Calculated properties

compound, symmetry, case, method, remark, result
WSnSSe3, No. 6, -, rVV10, -, heat of formation -0.32 eV atom⁻¹
LuNb2Al4, I4/mmm, +1% biaxial strain in the (001) plane, PBEsol+DMFT, -, calculated bandgap 0.00 eV
Rh2CoPtAl4, R-3m, -1% biaxial strain in the (0001) plane, HSE, doubtful, strain energy 3.202 meV atom⁻¹; average in-plane stress (σxx + σyy)/2 (tensile > 0) -3.975 GPa
Ba3As2S8, P-3m1, +0.75% biaxial strain in the (0001) plane, r²SCAN, doubtful, reciprocal of the direction-averaged inverse hole effective mass 0.819 m_0
Ag2PtTi, No. 11, keeping the TiPtCo2 lattice, r²SCAN, -, electronic density of states near the Fermi level (within about 0.2 eV) 0.538 states/eV per atom
SrInSn4, Immm, -, r²SCAN, -, R(589 nm) 71.11 %; refractive index at a wavelength of 589 nm 2.443; optical constant k at λ = 589 nm 4.688; refractive index at a wavelength of 193 nm 0.570; optical constant k at λ = 193 nm 2.043
MgGaF5, C2/c, "-3.6% biaxial strain in the (100) plane, other dimensions held", vdW-DF, -, calculated bandgap 5.74 eV
ZrAl2SrO6, No. 123, -, HSEsol, -, calculated direct band gap 3.745 eV
BiRh2AsS2, No. 4, -, vdW-DF-C09, -, me* 0.59 m_0
Sc2O2Se, No. 71, -, r²SCAN, -, reciprocal of the direction-averaged inverse hole effective mass 1.142 m_0
PdMn, No. 123, "+3% (001) biaxial strain, out-of-plane dimension fixed", r²SCAN, not the ground state, total magnetic moment per atom 2.30 μB/atom
SnCo2Ce2GeH2, No. 99, -, SevenNet-l3i5 (machine-learned potential), -, stiffness matrix element C44 27.23 GPa; Poisson's ratio (Hill) 0.349; polycrystalline longitudinal sound velocity 3.957 km/s; polycrystalline transverse sound velocity 1.906 km/s; θD^el 253.5 K
GaRuMn2, No. 123, -, GGA-PBEsol, not the ground state, heat of formation -0.03 eV atom⁻¹
Sn4SSe6Te, No. 156, -, r²SCAN+D3(BJ), -, bulk elastic modulus 32 GPa
Ga3Se2S, Immm, -, r²SCAN, -, calculated bandgap 0.00 eV
CoZr2Si2, No. 12, "ε_[001] = -1.5%, uniaxial", GGA-PBEsol, -, electronic density of states near the Fermi level (within about 0.2 eV) 0.698 states/eV per atom; strain energy 2.771 meV atom⁻¹; applied uniaxial stress (σ > 0 for tension) -3.812 GPa
Ba4Ta2O9, P63/m, "+2.4% uniaxial strain along [1-100], other dimensions held", r²SCAN, -, calculated bandgap 4.50 eV
Au2CdGeS4, Pmn21, +0.8% biaxial strain in the (100) plane, HSE, -, calculated bandgap 2.05 eV
HgMg5S4Se2, No. 156, -3% biaxial strain parallel to (11-20), DFT-LDA, -, reciprocal of the direction-averaged inverse hole effective mass 0.459 m_0
C8H32B6CrO2, P21/c, -, rVV10, not the ground state, lowest q = 0 optical phonon frequency ν_opt (minus sign if imaginary) 30.78 cm^-1
famatinite-type GaIn3As4, No. 121, "ε_[001] = -1.5%, uniaxial", GGA-PBEsol, -, V/N 26.6 Å3/atom
Li2RbAsCl6, No. 148, -, GGA-PBEsol, -, lowest q = 0 optical phonon frequency ν_opt (minus sign if imaginary) 47.22 cm^-1
Ir2ZrSi, No. 63, -1.5% biaxial strain parallel to (010), PET-OMat-S (machine-learned potential), -, V/N 15.5 Å3/atom
TiMn2NiO6, No. 146, -, r²SCAN, without LO-TO splitting, highest Γ-point phonon frequency 670 cm^-1